First-principles data

| formula | space group | system | theory | remark | result |
|---|---|---|---|---|---|
| aqueous [MoO2(C2HO4)(C2H2O4)(C2O4)]⁻ | - | distorted octahedral, singlet, ligand bound by 4 carboxyl O, protonated at carboxyl O ×3; ligand, in any protonation state: oxalate | B3LYP-D4/C-PCM with no outer waters | - | shortest Mo–ligand bond distance among the carboxyl O donors 1.993 angstrom; maximum bond length d(Mo–O) to the ligand's carboxyl oxygen 2.511 angstrom; r_min(Mo–O_oxo) 1.681 angstrom; longest bond length from Mo to oxo 1.717 angstrom |
| Mo | Im3̄m | vacancy-mediated migration of iridium, on Mo's site, paired with a vacancy of Mo | RPBE on r²SCAN geometries | the same calculation in r2SCAN missed its lab check on differences between solutes | intrinsic diffusion activation energy (equilibrium vacancies) 3.37 eV; activation energy of diffusion at a fixed vacancy concentration 0.58 eV |